Computed values

Calculations on Yb2PtGe6 (Amm2, no. 38) with r2SCAN meta-GGA yield a formation energy from the elements of -0.47 eV/atom.

With r²SCAN+rVV10, we obtain for Ca2YInSe4 (Cmmm, no. 65) a net spin moment of 0.00 μB per atom.

With r2SCAN meta-GGA, we obtain for MgSn2F6 (Fdd2, no. 43) a formation energy from the elements of -2.83 eV/atom.

Calculations on Cs2BaOsO6 (Fm-3m, no. 225) with DD-r²SCANH with spin-orbit coupling yield a calculated energy gap of 3.08 eV.

With r2SCAN meta-GGA, we obtain for CaCo2BeB2 (Cmmm) a formation energy from the elements of -0.09 eV/atom.

With PBEsol+DMFT at 600 K with a fixed double counting, paramagnetic, we obtain for full-Heusler Co2ZrGa (Fm-3m) (double counting: fixed, kelvin: 600) a gap in the paramagnetic DMFT spectral function of 0.0 eV, a DFT+DMFT mass enhancement factor of 1.9, a Sommerfeld constant per formula unit calculated within DMFT of 27.5 mJ/(mol K²), a DMFT long-time local moment along one axis in the paramagnetic state, maximum over sites of 0.4 μ_B and a maximum DMFT instantaneous local moment √⟨m_z²⟩ of 1.46 μ_B.

With r²SCAN0, we obtain for SiO2 (I-42d, no. 122) a calculated energy gap of 8.84 eV. Measurements on SiO2 (phase not stated) find a band gap of 9.0 eV (300 K).

With r²SCAN+rVV10, we obtain for PdTeBrCl (P-1, no. 2) a cell volume per atom of 25.5 Å³/atom.

Calculations on Gd2Ru3Os (P63/mmc, no. 194) with r2SCAN meta-GGA yield a shear modulus of elasticity of 30.7 GPa and an elastic modulus (E) of 87 GPa.

Calculations on KCrSe2 (Fd-3m, no. 227) with DFT (PBE) yield a density of 4.40 g/cm3, an E_compound − E_competing phases of 76 meV atom⁻¹ and a cohesive energy of 3.31 eV/atom.

With r2SCAN meta-GGA, we obtain for LuNi4Bi (F-43m, no. 216) a cell volume per atom of 14.6 Å³/atom.

With r²SCAN+rVV10, we obtain for LiN3 (C2/m) a density of 1.95 g/cm3 and a cohesive energy of 4.22 eV/atom. As measured, it has a density of 1.83 g/cm³ (298 K).